hexagonal gadolinia (space group P3̄m1), (0001)-oriented surface, 17.5-Å-thick slab; r²SCAN+rVV10 (remark: doubtful: it includes the strain energy of another functional's geometry); surface energy 1.1 J/m²
Mo3CrN4 (space group P-6m2), (11-20) surface, 7.0 Å film; r2SCAN (remark: doubtful); surface energy 2.5 J/m²